DFT results

Formula & Symmetry & Case & Functional & Remark & Result & lab value \\
\hline
orthorhombic Hf$_3$TaC$_4$ & Pmmm & - & PBEsol & without LO-TO splitting & highest zone-center phonon 683 cm⁻¹ & - \\
monoclinic Ta$_4$Mo & C2/m & - & optB86b-vdW & - & calculated band gap 0.00 eV & - \\
WMoPt2 & Pmmm & - & PET-OMat-S (machine-learned potential) & - & formation energy -0.23 eV per atom & - \\
tetragonal CdZn$_2$S$_3$ & I$\bar{4}$m2 & (001) biaxial strain, ε = +3% & PBEsol & - & volume 21.4 Å³ per atom & - \\
BeHgZn₂S₄ & R3m, No. 160 & +1.5% uniaxial strain along [1-100] & PBEsol & - & energy relative to the unstrained cell 1.028 meV/atom; uniaxial stress, positive in tension 1.143 GPa & - \\
rhombohedral InAl$_3$N$_3$As & R3m & - & MACE-MPA-0 (machine-learned potential) & - & lowest optical phonon at the zone centre (negative if imaginary) 68.06 cm⁻¹ & - \\
orthorhombic Ga$_6$PSb$_5$ & Pmm2 & - & PET-OMat-S (machine-learned potential) & - & formation energy -0.16 eV per atom & - \\
orthorhombic TiV$_2$C & Cmcm & - & HISS+SOC & - & volume 11.1 Å³ per atom & - \\
ZnAlPSe & R3m & - & HSE06 & - & calculated band gap 2.93 eV & - \\
orthorhombic lanthanum tribromide & Cmcm & - & rev-vdW-DF2 & - & formation energy -2.36 eV per atom & LaBr3 (P63/m): formation enthalpy -907.09 kJ/mol (298 K) \\
orthorhombic PbMg$_3$SeTe$_3$ & Pmm2 & - & r2SCAN & doubtful: two programs disagree under PBEsol & volume 35.0 Å³ per atom & - \\
LiSi2P3 & Imm2 & - & r2SCAN & - & lattice constant a 3.667 Å; lattice constant b 11.26 Å; lattice constant c 5.519 Å; density 2.274 g/cm³; mean distance to the nearest neighbour 2.250 Å & - \\
orthorhombic Ga$_2$Al$_2$PBi$_3$ & Amm2 & - & PET-OMat-S (machine-learned potential) & - & formation energy 0.00 eV per atom & - \\
HfCuGe & P63/mmc & - & mBEEF & - & formation energy -0.50 eV per atom & - \\
rhombohedral Sc$_2$YAl$_2$N$_5$ & R3m & (0001) biaxial strain, ε = +3% & HSE06 & without LO-TO splitting & highest zone-center phonon 697 cm⁻¹ & - \\
monoclinic Na$_2$Li$_2$Zn$_2$SeS$_3$ & Cm & - & r2SCAN & - & transverse speed of sound in a polycrystal 2.816 km/s; elastic Debye temperature 349.9 K & - \\